A Cl–Ta defect pair (ClO–TaZr) in m-ZrO2 (charge -1, spin 1/2, on the O site with 3 Zr at a mean 2.09 Å, about C1 symmetry, nucleus: Ta with 6 O at 2.09 to 2.32 Å and 1 Cl at 2.39 Å, part of the defect and with the most spin) was studied in HSE06 hybrid DFT (remark: this charge is never the stable one), where its net unpaired spin inside the atomic Voronoi polyhedron equals 0.712 electrons, its PAW-sphere s spin population of the atom equals 0.074 electrons, its p-projected spin magnetization within the atom's PAW sphere equals 0.001 electrons and its d contribution to the site's PAW-sphere spin magnetisation equals 0.675 electrons.
A Ti–H defect pair (Ti_Hf–H_i) in Hf1 O2 (Pca2_1) (charge +2, spin 1/2, about C1 symmetry, nucleus: Hf with 7 O at 2.11 to 2.22 Å, 2.16 Å from the atom with the most spin) was studied in PBEsol on HSE06 geometries (remark: the electron may be partly the host's own), where its net unpaired spin inside the atomic Voronoi polyhedron equals -0.005 electrons.
Within PBEsol on HSE06 geometries, a Si–vacancy defect pair (SiAs–VAs) in As1 Ga1 (charge -1, spin 1/2, about C1 symmetry, nucleus: Ga with 3 As at 2.48 to 2.49 Å, with the most spin) (remark: this charge is never the stable one) is found to have a net unpaired spin inside the atomic Voronoi polyhedron of 0.334 electrons.
Interstitial vanadium (V, which isn't a vacancy) in zinc-blende SiGe (F-43m) (an ordered alloy, charge +1, spin 2, about Td symmetry, nucleus: Ge with 4 Si at 2.40 to 2.46 Å and 1 V at 2.81 Å, 2.81 Å from the atom with the most spin, mean of 6 alike) was studied in PBEsol on HSE06 geometries (remark: the ground state is unsure; not a gapped ground state in this method), where its net unpaired spin inside the atomic Voronoi polyhedron equals 0.076 electrons.
A F–N defect pair (FO–NO) in hafnon (HfSiO4) (charge -1, spin 1/2, about Cs symmetry, nucleus: Si with 1 N at 1.63 Å, 2 O at 1.65 Å and 1 Si at 2.64 Å, with the most spin) was studied in r²SCAN on HSE06 geometries (remark: this charge is never the stable one), where its net unpaired spin inside the atomic Voronoi polyhedron equals 0.398 electrons.
Within DD-PBE0 on HSE06 geometries, an In–Nb defect pair (InSn–NbSn) in cassiterite (SnO2) (charge +1, spin 1/2, about Cs symmetry, nucleus: Sn with 6 O at 2.05 to 2.08 Å, 4.77 Å from the atom with the most spin, mean of 2 alike) is found to have a net unpaired spin inside the atomic Voronoi polyhedron of 0.000 electrons.
A B–F defect pair (B_C–F_i) in 4H-SiC (4H polytype, charge -1, spin 1/2, on the quasi-cubic site of C, about Cs symmetry, nucleus: Si with 1 F at 1.88 Å, 3 C at 1.88 to 1.94 Å and 1 B at 2.03 Å, 2.03 Å from the atom with the most spin, mean of 2 alike) was studied in r²SCAN on HSE06 geometries (remark: this charge is never the stable one), where its net unpaired spin inside the atomic Voronoi polyhedron equals 0.057 electrons.
Within PBEsol on HSE06 geometries, substitutional W (WGe) in Ge (at the measured lattice, charge -1, spin 1/2, about D2d symmetry, nucleus: Ge with 4 Ge at 2.44 to 2.46 Å, 4.01 Å from the atom with the most spin, mean of 8 alike) is found to have a net unpaired spin inside the atomic Voronoi polyhedron of 0.004 electrons.